DFT results

Calculations on SrLiP (space group P6_3/mmc, No. 194) with HSE06 yield a computed direct gap E_g^dir of 2.18 eV.